Computed values

## tetragonal Al3Zr (space group No. 139), Zr_Al defect, DO23 phase, 4-fold site with 4mm symmetry
RPBE + dilute-defect thermodynamics with r²SCAN vibrations results
remark: not checked against measurements
log10 of the equilibrium concentration per lattice site at 400 °C (stoichiometric crystal): -10.5
log10 of the equilibrium concentration per lattice site at 400 °C (0.2 at.% excess Al): -20.1
log10 of the equilibrium concentration per lattice site at 400 °C (0.2 at.% excess Zr): -2.7

## cubic HfN (space group No. 225), H bound to the Hf vacancy
RPBE on rescaled r²SCAN geometries results
remark: not checked against measurements
log10 of the vacancies per host atom needed to trap half of the H (100 °C): -5.2
log10 of the vacancies per host atom needed to trap half of the H (400 °C): -3.4
log10 of the vacancies per host atom needed to trap half of the H (800 °C): -2.6

## the gas-phase dissociative electron attachment e⁻ + Pt(CO)2(PF3) → Pt(CO)2 + PF3⁻
ωB97M-V//ωB97X-D3(BJ) results
remark: not checked against measurements
thermochemical threshold energy at 0 K: 1.42 eV

## amorphous Al2O3 with 7.2 OH per nm², N atom (bonded to N and C, and to Al of the surface) of intact adsorbed benzotriazole, coverage 0.90 per nm²
r²SCAN+rVV10 results
remark: one small patch, and a learned potential made the glass; the surface is metastable, as it has a lower form
bond length N-N: 1.31 Å
bond length N-C: 1.37 Å
bond length N-Al (to the surface): 2.11 Å
height above the adsorbate-free surface's top heavy atom: 0.0 Å

## cubic Ta (space group No. 229), (112)[-1-11] shear superimposed on a constant hydrostatic tensile stress of 2 GPa, other stress components relaxed, stress and strain relative to the hydrostatic state
DFT (r2SCAN) results
strain enthalpy (at 1.4% shear strain): 0.6 meV/atom
strain enthalpy (at 3.5% shear strain): 3.7 meV/atom
strain enthalpy (at 7% shear strain): 15.1 meV/atom
strain enthalpy (at 10.5% shear strain): 32.9 meV/atom
strain enthalpy (at 14% shear strain): 54.6 meV/atom

## diamond cubic Si (space group Fd-3m), Te on Si's site, charge +1, 1 unpaired electron, no free-carrier scattering
HSE06 (partly with r²SCAN force constants) + T-matrix and Boltzmann transport results
remark: the same calculation in r2SCAN missed its lab check on dopants that give free carriers; leaves out scattering by the defect's spin or reorientation; from a small supercell, whose images affect the defect strongly
threshold defect concentration (lowering the lattice thermal conductivity at 300 K by 10%): 2.1e+18 cm⁻³
threshold defect concentration (lowering the lattice thermal conductivity at 300 K by 50%): 4.6e+19 cm⁻³

## monoclinic HfO2 (space group No. 14), C_i defect, net spin moment: 0 μB for charge +4, 1 μB for charge +3, metastable defect configuration for charge +3
HSE06 + one-dimensional multiphonon theory results
remark: one charge is never the lowest (negative U); from an extrapolated curve; near or past the s-wave limit, so it only shows fast capture; such values missed their lab check badly, and real capture can be far faster
direct multiphonon capture cross-section at 300 K (electron capture at charge +4): 5.3e-13 cm²
direct multiphonon capture cross-section at 150 K (electron capture at charge +4): 1.1e-12 cm²
direct multiphonon capture cross-section at 450 K (electron capture at charge +4): 3.4e-13 cm²
direct multiphonon capture coefficient at 300 K (electron capture at charge +4): 5e-06 cm³/s
activation energy of the capture cross-section near 300 K (electron capture at charge +4): -0.03 eV

## bare Cu(110) following iodine adsorption, 11.2 × 10¹⁴ cm⁻² I added, 0.72 nm^2 surface supercell
r²SCAN+rVV10 results
remark: a rebuilt layer, which a real surface needn't reach; this method missed its lab check on level shifts
work function: 5.60 eV
change in work function from the unmodified surface: 1.05 eV

## zinc-blende AlAs (space group No. 216), Sb_Al defect, neutral charge state
DFT-PBEsol results
remark: from a small supercell, whose images affect the defect strongly
on-site force constant of Sb (in any direction): 8.1 eV/Å²

## 4H-SiC, Pt_Si defect, lowest formation energy configuration for each q
hybrid DFT (HSE06) results
remark: the spin is unsure; not checked against measurements
transition level above valence band (+1/0): 1.20 eV
pressure coefficient of the transition level's height above the valence band (+1/0): 5 meV/GPa
pressure coefficient of the transition level's depth below the conduction band (+1/0): -2 meV/GPa

## orthorhombic perovskite PbZrO3 (space group No. 55), Sn_Pb defect, Wyckoff site 4g, coordinated by 4 O atoms, average bond length 2.50 Å, chemical potentials set to those of the pure elements
rev-vdW-DF2 with HSE06 band edges results
remark: not checked against measurements
formation energy with Fermi level in mid gap: 0.06 eV
most stable charge with Fermi level in mid gap: 0.00 e

## reaction CH* → C* + H* on Si-terminated C54-TiSi2(111)
rev-vdW-DF2 results
remark: not checked against measurements; the surface itself rearranges
reaction energy (each species adsorbed separately): 0.15 eV

## removal of OH from gaseous PO(OH)2 to leave PO(OH)
B2GP-PLYP-D3(BJ)//ωB97X-D3(BJ) results
remark: not checked against measurements
bond dissociation energy at 0 K: 2.35 eV

## reaction Ru(CH2CHCHCH2)(PhEt)* → Ru(cyclo[C(CHCH3)CHCHCHCHCH])(CH2CHCHCH2)* + H* on Ru(10-11), PhEt: ethylbenzene
rev-vdW-DF2 results
remark: this method puts whole depositions too far uphill; a bond is so stretched that an adsorbate may be little more than its pieces
reaction energy (each species adsorbed separately): -0.62 eV

## gas-phase ion-pair formation e⁻ + Ru(CO)3(thf) → Ru(CO)2(thf)⁻ + CO⁺ + e⁻, thf: tetrahydrofuran
B2GP-PLYP-D3(BJ)//ωB97X-D3(BJ) results
remark: not checked against measurements
thermochemical threshold energy at 0 K: 14.91 eV

## adsorbate-free W (110) facet, surface W atom (bonded to H and 10 W, and to B of the adsorbate; 0.1 Å above the adsorbate-free surface's top heavy atom; one of 2 alike) beside intact adsorbed B2H6, at a coverage of 0.88/nm²
PBEsol ΔSCF on r²SCAN+rVV10 geometries results
remark: its lab check passed, but had no case like this; partly dissociated, with a bond stretched by over 18%; at best metastable, as a reacted form is lower
core-level W 4f7/2 binding energy (from the Fermi level, calibrated to one measured line): 31.09 eV
core-level W 4f7/2 binding-energy shift (relative to the substrate's own line): -0.30 eV

## CuAl2 (space group I4/mcm), interstitial F, most stable site, F next to 2 Al, F taken from HF with release of H2
r²SCAN+rVV10 on rescaled r²SCAN geometries results
remark: not checked against measurements
solution energy (without zero-point energy): -0.40 eV
solution energy (with zero-point energy from r2SCAN): -0.46 eV

## SiO2/Si(110), Si dangling bond (backed by three Si, a centre of the Pb family) near the interface, 0.8 Å deep in Si, measured from interface 2
DFT (r2SCAN) results
remark: one site in one model; the same calculation in HSE06 failed its lab check
effective correlation energy U (charge 0): 0.94 eV

## NiSi2, densely packed step exposing a triangular microfacet (step B) on the (111) facet, fluorite structure, unreconstructed, terrace ending in a whole Si-Ni-Si layer, one layer high, from the vicinal (221) surface with terraces 11.0 Å wide, third lowest-energy edge termination in PBEsol at midway chemical potentials, whose least coordinated atom is Si with 4 neighbours, with 1 more Si atom per period than the crystal and its terraces would have
LDA on rescaled PBEsol geometries results
remark: such dipoles came out smaller than the few measured ones
step dipole moment per period (positive if it lowers the work function): -0.356 D

## wurtzite BeO (space group P63mc), C migration by the vacancy mechanism, path: the lowest for long-range travel within one plane, on O's site, paired with a vacancy of O, charge 0
hybrid DFT (HSE06) results
remark: a rival form or path lies close; not checked against measurements
lowest principal value of the saddle's elastic dipole less the ground state's orientation average (positive if it expands the crystal): -5.7 eV
middle principal value of the saddle's elastic dipole less the ground state's orientation average (positive if it expands the crystal): 8.9 eV
highest principal value of the saddle's elastic dipole less the ground state's orientation average (positive if it expands the crystal): 13.6 eV

## gaseous Mo(O)EtCl, name: chloro(ethyl)oxomolybdenum
ωB97M-V//ωB97X-D3(BJ) results
remark: a ground state's spin is unsure
change in the cation's energy on relaxing from the neutral's geometry: -0.19 eV
change in the anion's energy on relaxing from the neutral's geometry (the anion is rearranged): -1.75 eV

## As in place of one Si atom 2.7 Å below the Si-terminated IrSi(011) surface, axes b < a < c
rev-vdW-DF2 results
height of As above the clean surface's top atoms: -2.58 Å
displacement of As from the lattice site: 0.12 Å
distance from As to the nearest Ir: 2.44 Å
distance from As to the nearest Si: 2.84 Å
Bader charge of As: 0.39 e
largest displacement of a host atom: 0.27 Å

## gas-phase dissociative ionization e⁻ + MoO(Me-amd) → Mo(Me-amd) + O⁺ + 2 e⁻, Me-amd: N,N'-dimethylacetamidinato
B2GP-PLYP-D3(BJ)//ωB97X-D3(BJ) results
remark: not checked against measurements
thermochemical threshold energy at 0 K: 21.04 eV

## loss of one N atom from adsorbed NCCN to the Ir(211) surface, leaving CCN* and N*
harmonic transition-state theory on optB88-vdW//rev-vdW-DF2 results
remark: the same calculation in rev-vdW-DF2 missed its lab check on barriers
log10 of the forward rate constant in s⁻¹ (200 °C): 7.8
log10 of the forward rate constant in s⁻¹ (300 °C): 8.7
log10 of the forward rate constant in s⁻¹ (400 °C): 9.4
log10 of the backward rate constant in s⁻¹ (300 °C, per site at unit coverages): 0.9